BH3* → BH2* + H* on acac-precovered Rh(111) (1.9 acac/nm²) (1.57 nm² cell, acac: acetylacetonate) was studied in RPBE//rev-vdW-DF2 (remark: the clean surface's cell may differ in width), where its transition-state energy relative to that on the clean surface, both referenced to the gas phase equals 0.33 eV.

Co(CO)3(NO) on Co/Si-terminated CoSi(100) with 13.7 preadsorbed Si atoms per nm² (simulation cell of 1.17 nm² in the surface plane) was studied in r2SCAN+rVV10//rev-vdW-DF2 (remark: the same calculation in rev-vdW-DF2 missed its lab check on clean surfaces; an adsorbed state may be short-lived; a pose with a barely broken bond is lower; it may split as it lands; the clean surface was searched harder than the layer; the slab's lower magnetic state isn't used), where its E_ads − E_ads(clean surface), positive if weaker equals 0.28 eV.

The reaction Si-N + HCl → Si-Cl + H-N of one molecule with one Si-N bond in Si52N56H16 model of Si-rich a-SiN:H with 13% hydrogen content (at one 1.76 Å bond picked for a low product, with the attacked Si bonded to 1 H, 2 N and 1 Si, and the leaving N to 3 Si at angles of 119° and 125° to the bond) was studied in r2SCAN+rVV10 (remark: not checked against measurements; the glass is a bond-switching model), where its energy of the pre-reaction complex relative to the gas-phase molecule and the bare glass equals -0.38 eV.

Within PBEsol on r2SCAN geometries, Ta on Ti's site in amorphous Ti38B25N37 (mean over sites) (remark: not checked against measurements; a learned potential made the glass) is found to have a substitution energy with bulk Ta and bulk Ti as reference states of 1.09 eV.

A C atom (in C4H9O; bonded to 2 H and 2 C; one of 2 alike) of reacted butanal (turned into C4H9O (with H from the slab, on Si)) on Si(100)-(2×1), with one H on each dimer atom (coverage 0.85 per nm²) was studied in HSE06 ΔSCF on r2SCAN+rVV10 geometries (remark: not checked against measurements; other products may be lower), where its core-level C 1s binding-energy shift (relative to C bonded to 2 H and 2 C in gaseous butanal, a mean over 2 such atoms) equals -1.81 eV.

Within r2SCAN+rVV10//rev-vdW-DF2, the reaction SiH4* → SiH3* + H* on Si-terminated tetragonal WSi2(112) precovered with 8.0 Cl per nm² (1.24 nm² cell) (remark: the same calculation in rev-vdW-DF2 missed its lab check on clean surfaces' barriers; the surface itself rearranges; the layer rearranges into a lower form than its reference; the layer has a lower arrangement that the search missed; counts from the reactant's rearranged layer; may include a further rebuilding of the surface) is found to have an E_a from the adsorbed reactant of 1.65 eV.

gaseous C2F5CH=CH2 (name: 3,3,4,4,4-pentafluoro-1-butene) was studied in binary-encounter-Bethe (BEB) theory on G0W0 levels//ωB97X-D3(BJ) (remark: not checked against measurements), where its electron kinetic energy at the ionisation cross-section peak (E_peak) equals 105 eV.

the reaction CH3CH2OH* → CH3CHOH* + H* on Mo(110) with 1.1 toluene per nm² preadsorbed (simulation cell of 1.75 nm² in the surface plane) was studied in rev-vdW-DF2 (remark: not checked against measurements), where its Δ_rE for separately adsorbed species equals -0.50 eV.

Within DFT (r2SCAN), In on Ga's site next to Si on Ga's site in wurtzite GaN (P63mc) (charge +1, C1 symmetry, local vibrational mode: the 5th highest of 7, in a phonon gap) is found to have a KE(defect Si)/KE(mode) of 0.42, a normalized kinetic energy distribution (KED) weight in the mode for a neighboring N atom 1.76 Å away from the defect's Si of 0.13, a normalized kinetic energy distribution (KED) weight in the mode for a neighboring N atom 1.78 Å away from the defect's Si of 0.06, a normalized kinetic energy distribution (KED) weight in the mode for a neighboring N atom 1.77 Å away from the defect's Si of 0.06, a normalized kinetic energy distribution (KED) weight in the mode for a neighboring N atom 1.79 Å away from the defect's Si of 0.05 and a fractional contribution to the mode kinetic energy from an In atom in the neighbourhood of the defect of 0.02.

The ligand transfer F* + AlCl2(CH3) → Cl* + AlFCl(CH3), which hands Cl to a top Zr atom (originally bonded to 6 F) on β-ZrF4(-111) surface (lateral cell area of 1.80 nm²) was studied in r2SCAN+rVV10, where its r(Cl-Zr) at the TS, bond formed equals 2.53 Å, its r(Al-F) at the TS, bond formed equals 1.80 Å, its Al-Cl separation at the saddle point (bond broken in the reaction) equals 2.47 Å, its F-Zr separation at the saddle point (bond broken in the reaction) equals 2.12 Å and its lower bound on the imaginary frequency of the first-order saddle point equals 83 cm⁻¹.

Within B3LYP-D4/C-PCM, the fourth intermediate in the aqueous cleavage of the Si-N bond of Si(NHSiH3)(NH2)2-NH2 (a cluster model of silicon nitride) by HF with HCl (3 further explicit waters, etchant at 1 mol/L, its parts already together, associative path; at this point: adduct) is found to have a d(Si–N) for the bond to the leaving group of 1.994 Å, an internuclear separation R(Si–O) of the new bond of 1.665 Å and an angle between the newly formed bond and the leaving-group bond of 91 degrees.

Within harmonic transition-state theory on r2SCAN+rVV10//rev-vdW-DF2, HCOOH* → HCO* + OH* on Ru(10-15) precovered with 8.9 O atoms/nm² (simulation cell of 1.35 nm² in the surface plane) (remark: the same calculation in rev-vdW-DF2 missed its lab check on clean surfaces' barriers; the barrier may be too high, as the path starts above the reactants' lowest state; the layer rearranges into a higher form than its reference, and a lower one may exist; the search may have missed a lower arrangement of the layer; any barrier to entering the layer is left out) is found to have a log10 of the reactive sticking coefficient at 300 °C, neglecting site blocking by the layer of -5.6.